DFT results

formula & case & method & remark & reaction energy (each species adsorbed separately) [eV] \\
\hline
reaction AlH(acac)* → Al(acac)* + H* on Co(0001) & acac: acetylacetonate & RPBE//rev-vdW-DF2 & this method puts whole depositions too far uphill & -0.10 \\
hydrogenation of hfac* by H$_2$O* to hfacH* and OH* on Cu(111) & Hhfac: hexafluoroacetylacetone (enol), hfac: hexafluoroacetylacetonate & rev-vdW-DF2 & not checked against measurements & 0.11 \\
the reaction Al(CH3CH(CH2)CH3)3Br* → Al(CH3CH(CH2)CH3)3* + Br* on Al-terminated Al3Ta(110) & - & r2SCAN+rVV10//rev-vdW-DF2 & this method puts whole depositions too far uphill & -0.07 \\
the reaction SiCl2N(C(CH3)(NCH(CH3)2))(CH(CH3)2)* → iPr-amd* + SiCl2* on Ni-terminated δ-Ni2Si(100) (axes b < a < c) & iPr-amd: N,N'-diisopropylacetamidinate & RPBE//rev-vdW-DF2 & not checked against measurements & -0.20 \\